DFT results

Palladium on the silicon site (Pd<sub>Si</sub>) in HfNi<sub>2</sub>Si<sub>2</sub> (space group I4/mmm, No. 139) (x_Pd = 25%) was studied in PBEsol, where its mean density of states in a window of roughly ±0.4 eV centred on E<sub>F</sub> equals 0.710 states/eV per atom.
A neutral gallium-on-zinc antisite defect (Ga<sub>Zn</sub>) (site 1 of 3) in Sr<sub>2</sub>Zn<sub>4</sub>Ga<sub>3</sub>Ge (space group C222, No. 21) (periodic cell with 30 atoms) was studied in r2SCAN, where its mean radial shift ⟨Δr⟩ of the defect's first neighbours (negative if inward) equals 0.022 angstrom and its max. displacement of host atoms equals 0.040 angstrom.
Within r2SCAN, Ba<sub>2</sub>Ag<sub>3</sub>Se<sub>2</sub>S<sub>2</sub> (space group I4/mmm, No. 139) is found to have a mean density of states in a window of roughly ±0.2 eV centred on E<sub>F</sub> of 0.220 states/eV per atom.
Within WC, ZrCu<sub>5</sub> (space group P6/mmm, No. 191) is found to have a mean density of states in a window of roughly ±0.4 eV centred on E<sub>F</sub> of 0.700 states/eV per atom.